Crystal	Space group	System	Method	Remark	Result
Rb3NbSeTe3	R3m	+2.4% biaxial strain in the (0001) plane	DFT-LDA	-	strain energy per atom 2.847 meV atom⁻¹; mean in-plane stress σ_∥ (positive = tensile) 0.553 GPa
Ti3InN	Pm-3m	+1% biaxial strain in the (001) plane	GGA-PBEsol	-	strain energy per atom 0.592 meV atom⁻¹; mean in-plane stress σ_∥ (positive = tensile) 1.213 GPa
CuNiRuTa	Pmmm	under biaxial strain of -2.4% in the (001) plane	PET-OMat-S (machine-learned potential)	-	strain energy per atom 20.79 meV atom⁻¹; mean in-plane stress σ_∥ (positive = tensile) -10.99 GPa
ClH6IO2	R3m	under biaxial strain of -3% in the (0001) plane, other dimensions fixed	rVV10	-	strain energy per atom 3.861 meV atom⁻¹; mean in-plane stress σ_∥ (positive = tensile) -1.600 GPa
SnGe5N8	F-43m	-0.8% biaxial strain in the (001) plane	PET-MAD-S 1.6 (machine-learned potential)	-	strain energy per atom 1.448 meV atom⁻¹; mean in-plane stress σ_∥ (positive = tensile) -2.782 GPa
Ga6In2SSe7	P3m1	under biaxial strain of +1% in the (0001) plane, other dimensions fixed	r2SCAN+D3(BJ)	-	strain energy per atom 1.857 meV atom⁻¹; mean in-plane stress σ_∥ (positive = tensile) 1.148 GPa
CuGe3NiO8	Cm	under biaxial strain of -1.5% in the (100) plane	r2SCAN meta-GGA	doubtful: two programs disagree under PBEsol	strain energy per atom 6.524 meV atom⁻¹
Cd2MgO3	P-3m1	under biaxial strain of -1.5% in the (0001) plane	GGA-PBEsol	-	strain energy per atom 4.295 meV atom⁻¹; mean in-plane stress σ_∥ (positive = tensile) -3.756 GPa
BeMgS4Zn2	P-42m	under biaxial strain of -0.5% in the (100) plane	PET-OMat-S (machine-learned potential)	-	strain energy per atom 0.280 meV atom⁻¹; mean in-plane stress σ_∥ (positive = tensile) -0.470 GPa
Bi6O12W	R-3	+1.5% shear, axes [1-100] and [11-20]	SevenNet-0 (machine-learned potential)	-	strain energy per atom 0.281 meV atom⁻¹; shearing stress 0.377 GPa
AgHS	Aem2	under biaxial strain of -0.75% in the (100) plane	r2SCAN+D3(BJ)	doubtful: it relaxed to a cell whose proportions differ from the given one's by over 8%	strain energy per atom 0.054 meV atom⁻¹; mean in-plane stress σ_∥ (positive = tensile) -0.063 GPa
spinel Ga2O4Zn	Fd-3m	-1% [111] uniaxial strain	r2SCAN meta-GGA	-	strain energy per atom 0.958 meV atom⁻¹; uniaxial stress σ (positive in tension) -2.963 GPa
AlAsB2P2	I-4m2	under biaxial strain of +2% in the (001) plane, other dimensions fixed	r2SCAN-L	-	strain energy per atom 9.887 meV atom⁻¹; mean in-plane stress σ_∥ (positive = tensile) 5.208 GPa
BrF2K3	Immm	+3% [100] uniaxial strain	SG4	-	strain energy per atom 1.122 meV atom⁻¹; uniaxial stress σ (positive in tension) 0.563 GPa
NaLiCdTiO4	I-4	-3% biaxial strain in the (001) plane	CHGNet 0.3.0 (machine-learned potential)	-	strain energy per atom 3.459 meV atom⁻¹; mean in-plane stress σ_∥ (positive = tensile) -1.364 GPa
GeMg2O4	Fd-3m	under biaxial strain of +2% in the (001) plane, other dimensions fixed	rigid-ion Morse (force field)	-	strain energy per atom 9.249 meV atom⁻¹; mean in-plane stress σ_∥ (positive = tensile) 6.748 GPa
Cu2MgSeSiTe3	Cm	under biaxial strain of +2.25% in the (001) plane, other dimensions fixed	r2SCAN meta-GGA	-	strain energy per atom 9.651 meV atom⁻¹; mean in-plane stress σ_∥ (positive = tensile) 2.488 GPa
AlZn3	C2/m	under biaxial strain of +1% in the (010) plane	r2SCAN meta-GGA	doubtful: the k-mesh, or the interpolation on it, may be too coarse	strain energy per atom 1.553 meV atom⁻¹; mean in-plane stress σ_∥ (positive = tensile) 1.594 GPa
Hf2SnS3Se3	P3m1	-3% biaxial strain in the (0001) plane	rVV10	-	strain energy per atom 19.89 meV atom⁻¹; mean in-plane stress σ_∥ (positive = tensile) -4.421 GPa
Cs2Y2S3Te	P3m1	-3% biaxial strain in the (0001) plane	SCAN	-	strain energy per atom 16.79 meV atom⁻¹; mean in-plane stress σ_∥ (positive = tensile) -2.824 GPa
AlAs2B	R3m	under biaxial strain of +2% in the (0001) plane, other dimensions fixed	TPSS	-	strain energy per atom 8.670 meV atom⁻¹; mean in-plane stress σ_∥ (positive = tensile) 3.604 GPa
Cl4Cs2F2Se	I4/mmm	+2.25% [110] uniaxial strain	GGA-PBEsol	-	strain energy per atom 0.560 meV atom⁻¹; uniaxial stress σ (positive in tension) 0.298 GPa
BaCN2	R-3m	+1% biaxial strain in the (0001) plane	r2SCAN meta-GGA	-	strain energy per atom 0.684 meV atom⁻¹; mean in-plane stress σ_∥ (positive = tensile) 0.700 GPa
ordered AlP0.5Sb0.5	R3m	+0.75% [0001] uniaxial strain	MACE-MPA-0 (machine-learned potential)	-	strain energy per atom 0.444 meV atom⁻¹; uniaxial stress σ (positive in tension) 0.758 GPa
InSb-IV	Cmcm	+1.2% [100] uniaxial strain	PET-OMat-S (machine-learned potential)	-	strain energy per atom 1.175 meV atom⁻¹; uniaxial stress σ (positive in tension) 1.026 GPa
α-Bi	-	+3% [1-100] uniaxial strain, lateral dimensions fixed	PET-OMat-S (machine-learned potential)	-	strain energy per atom 6.060 meV atom⁻¹; uniaxial stress σ (positive in tension) 1.723 GPa
AsGa4N3	P3m1	under biaxial strain of -1.5% in the (10-10) plane	r2SCAN+D3(BJ)-ATM	doubtful	strain energy per atom 4.875 meV atom⁻¹
rhombohedral KNbO3	R3m	+1.5% uniaxial strain along [11-20]	DFT-LDA	-	strain energy per atom 1.395 meV atom⁻¹; uniaxial stress σ (positive in tension) 2.976 GPa
chalcopyrite CuInS2	-	under biaxial strain of +1.5% in the (001) plane	GGA-PBEsol	-	strain energy per atom 2.020 meV atom⁻¹; mean in-plane stress σ_∥ (positive = tensile) 1.047 GPa
GaAlP2	P-4m2	+2.25% shear strain between [100] and [001]	DFT-LDA	-	strain energy per atom 2.040 meV atom⁻¹; shearing stress 1.466 GPa
AlO6Sb2Sc	R3m	+0.75% shear, axes [1-100] and [0001]	r2SCAN meta-GGA	-	strain energy per atom 0.064 meV atom⁻¹; shearing stress 0.193 GPa
CuPt-ordered GaP0.5As0.5	-	under biaxial strain of +1% in the (0001) plane, other dimensions fixed	r2SCAN meta-GGA	-	strain energy per atom 2.444 meV atom⁻¹; mean in-plane stress σ_∥ (positive = tensile) 1.945 GPa